{"formula": "GaBP2", "sg": "P-4m2", "case": "-0.8% uniaxial strain parallel to [100]", "xc": "evGW@r²SCAN", "calculated energy band gap [eV]": 1.40}
{"formula": "VCrC", "sg": "P3m1", "xc": "HSE12", "calculated energy band gap [eV]": 0.00}